We ran phonons alone in r²SCAN, at 300 K on Y2RhAg (P4/mmm, #123) and found that its mean free path of electrons at 300 K in r2SCAN, with any correction for spin-orbit coupling is 8.5 nm and its phonon-limited resistivity at 300 K in r2SCAN, with any correction for spin-orbit coupling is 12.81 μΩ cm.